We ran r2SCAN meta-GGA on As on Si's site next to Cl on C's site in 4H-SiC (P63mc) (on the hexagonal site of C and the hexagonal site of Si, net spin 1 μB at charge +1 and 0 μB at charge 0) (remark: depends on the cell's size; such values missed their lab check) and found that its lattice relaxation energy in charge state +1, starting from the relaxed structure of charge state 0 is 0.44 eV, its HR factor, q = +1, starting at the q = 0 geometry is 7.4, its ħΩ (charge +1, +1/0 configuration coordinate) is 52 meV, its lattice relaxation energy in charge state 0, starting from the relaxed structure of charge state +1 is 0.29 eV, its HR factor, q = 0, starting at the q = +1 geometry is 4.7 and its ħΩ (charge 0, +1/0 configuration coordinate) is 51 meV. We ran HSE06 hybrid DFT on the F–vacancy complex (F(O)–V(O)) in alpha-aluminum oxide (#167) (N↑ − N↓ equivalent to 0 μB at q = +1 and 1 μB at q = 0, higher-lying local minimum at q = +1) (remark: such values missed their lab check) and found that its lattice relaxation energy in charge state +1, starting from the relaxed structure of charge state 0 is 1.69 eV, its HR factor, q = +1, starting at the q = 0 geometry is 38, its ħΩ (charge +1, +1/0 configuration coordinate) is 38 meV, its lattice relaxation energy in charge state 0, starting from the relaxed structure of charge state +1 is 1.70 eV, its HR factor, q = 0, starting at the q = +1 geometry is 35 and its ħΩ (charge 0, +1/0 configuration coordinate) is 42 meV. When a substitutional N impurity at the O site (N(O)) in HfO₂ (hafnia) (#29) (oxygen site having 3 hafnium neighbours, mean distance 2.10 Å, excess of spin-up over spin-down worth 0 μB at charge +1 and 1 μB at charge 0) is calculated with HISS (remark: a lower electronic state was found; such values missed their lab check), the lattice relaxation energy in charge state +1, starting from the relaxed structure of charge state 0 is 2.39 eV and the lattice relaxation energy in charge state 0, starting from the relaxed structure of charge state +1 is 4.70 eV. When a substitutional Re impurity at the Al site (Re(Al)) in AlN (aluminum nitride) (N↑ − N↓ equivalent to 5 μB at q = -1 and 4 μB at q = -2, higher-lying local minimum at q = -2) is calculated with r2SCAN meta-GGA (remark: such values missed their lab check), the lattice relaxation energy in charge state -1, starting from the relaxed structure of charge state -2 is 0.82 eV, the HR factor, q = -1, starting at the q = -2 geometry is 35, the ħΩ (charge -1, -1/-2 configuration coordinate) is 19 meV, the lattice relaxation energy in charge state -2, starting from the relaxed structure of charge state -1 is 0.76 eV, the HR factor, q = -2, starting at the q = -1 geometry is 26 and the ħΩ (charge -2, -1/-2 configuration coordinate) is 23 meV. When the As–P complex (As(Ge)–P(Ge)) in Ge (germanium) (N↑ − N↓ equivalent to 1 μB at q = +1 and 0 μB at q = 0, higher-lying local minimum at q = 0) is calculated with HISS (remark: the pair isn't bound at some charges; such values missed their lab check), the lattice relaxation energy in charge state +1, starting from the relaxed structure of charge state 0 is 0.20 eV, the HR factor, q = +1, starting at the q = 0 geometry is 12, the ħΩ (charge +1, +1/0 configuration coordinate) is 17 meV, the lattice relaxation energy in charge state 0, starting from the relaxed structure of charge state +1 is 0.18 eV, the HR factor, q = 0, starting at the q = +1 geometry is 12 and the ħΩ (charge 0, +1/0 configuration coordinate) is 16 meV. When an interstitial C atom (Cᵢ) in monoclinic zirconium dioxide (#14) (N↑ − N↓ equivalent to 1 μB at q = +3 and 0 μB at q = +2, higher-lying local minimum at q = +2) is calculated with r2SCAN meta-GGA (remark: one charge is never the lowest (negative U); such values missed their lab check), the lattice relaxation energy in charge state +3, starting from the relaxed structure of charge state +2 is 1.70 eV, the HR factor, q = +3, starting at the q = +2 geometry is 35, the ħΩ (charge +3, +3/+2 configuration coordinate) is 44 meV, the lattice relaxation energy in charge state +2, starting from the relaxed structure of charge state +3 is 1.61 eV, the HR factor, q = +2, starting at the q = +3 geometry is 31 and the ħΩ (charge +2, +3/+2 configuration coordinate) is 48 meV. When Sn on In's site next to W on In's site in InGaZnO4 (P2/m) (with its cations ordered, on the In site with 6 O neighbours at a mean 2.19 Å and the In site with 6 O neighbours at a mean 2.19 Å, net spin 1 μB at charge +3 and 2 μB at charge +2, in a metastable form at charge +3) is calculated with r2SCAN meta-GGA (remark: the pair isn't bound at some charges; such values missed their lab check), the lattice relaxation energy in charge state +3, starting from the relaxed structure of charge state +2 is 0.84 eV, the HR factor, q = +3, starting at the q = +2 geometry is 20, the ħΩ (charge +3, +3/+2 configuration coordinate) is 36 meV and the ħΩ (charge +2, +3/+2 configuration coordinate) is 34 meV. We ran HISS on Pt on C's site in C (Fd-3m) (net spin 0 μB at charge 0 and 1 μB at charge -1, in a metastable form at charge -1) (remark: the spin is unsure; such values missed their lab check) and found that its lattice relaxation energy in charge state 0, starting from the relaxed structure of charge state -1 is 0.17 eV, its HR factor, q = 0, starting at the q = -1 geometry is 4.1, its ħΩ (charge 0, 0/-1 configuration coordinate) is 41 meV, its lattice relaxation energy in charge state -1, starting from the relaxed structure of charge state 0 is 0.15 eV, its HR factor, q = -1, starting at the q = 0 geometry is 3.9 and its ħΩ (charge -1, 0/-1 configuration coordinate) is 39 meV. When S on Si's site next to interstitial F in diamond cubic Si (Fd-3m) (net spin 0 μB at charge +1 and 1 μB at charge 0) is calculated with r2SCAN meta-GGA (remark: it has rearranged away from the named sites; depends on the cell's size; such values missed their lab check), the lattice relaxation energy in charge state +1, starting from the relaxed structure of charge state 0 is 0.01 eV, the HR factor, q = +1, starting at the q = 0 geometry is 0.41, the ħΩ (charge +1, +1/0 configuration coordinate) is 33 meV, the lattice relaxation energy in charge state 0, starting from the relaxed structure of charge state +1 is 0.01 eV, the HR factor, q = 0, starting at the q = +1 geometry is 0.39 and the ħΩ (charge 0, +1/0 configuration coordinate) is 31 meV. We ran HISS on a vacancy on the Sn sublattice (V(Sn)) in rutile tin dioxide (spin magnetic moments of 2 and 1 μB in charge states -2 and -3, respectively) (remark: one charge is never the lowest (negative U); such values missed their lab check) and found that its lattice relaxation energy in charge state -2, starting from the relaxed structure of charge state -3 is 1.40 eV, its HR factor, q = -2, starting at the q = -3 geometry is 40, its ħΩ (charge -2, -2/-3 configuration coordinate) is 31 meV, its lattice relaxation energy in charge state -3, starting from the relaxed structure of charge state -2 is 1.47 eV, its HR factor, q = -3, starting at the q = -2 geometry is 38 and its ħΩ (charge -3, -2/-3 configuration coordinate) is 35 meV. When the S–vacancy complex (S(O)–V(Ga)) in beta-gallium(III) oxide (#12) (with the Ga site 4-coordinated by O (⟨d⟩ = 1.84 Å) and the O site 3-coordinated by Ga (⟨d⟩ = 1.91 Å), net spin moment 1 μ_B at q = -2, 0 μ_B at q = -3) is calculated with HSE06 hybrid DFT (remark: one charge is never the lowest (negative U); such values missed their lab check), the lattice relaxation energy in charge state -2, starting from the relaxed structure of charge state -3 is 1.00 eV, the HR factor, q = -2, starting at the q = -3 geometry is 27, the ħΩ (charge -2, -2/-3 configuration coordinate) is 31 meV, the lattice relaxation energy in charge state -3, starting from the relaxed structure of charge state -2 is 1.00 eV, the HR factor, q = -3, starting at the q = -2 geometry is 27 and the ħΩ (charge -3, -2/-3 configuration coordinate) is 30 meV. We ran HISS on the Mg–Si complex (Mg(Si)–Si(N)) in beta-silicon nitride (nitrogen site having 3 silicon neighbours, mean distance 1.74 Å, excess of spin-up over spin-down worth 0 μB at charge +3 and 1 μB at charge +2) (remark: it has rearranged away from the named sites; such values missed their lab check) and found that its lattice relaxation energy in charge state +3, starting from the relaxed structure of charge state +2 is 1.10 eV and its lattice relaxation energy in charge state +2, starting from the relaxed structure of charge state +3 is 1.21 eV. We ran r2SCAN meta-GGA on the F–H complex (Fᵢ–Hᵢ) in GaN (gallium nitride) (spin magnetic moments of 0 and 1 μB in charge states +2 and +1, respectively) (remark: the same atoms are lower as another defect; it has rearranged away from the named sites; from an extrapolated curve; such values missed their lab check) and found that its lattice relaxation energy in charge state +2, starting from the relaxed structure of charge state +1 is 2.47 eV and its lattice relaxation energy in charge state +1, starting from the relaxed structure of charge state +2 is 3.90 eV.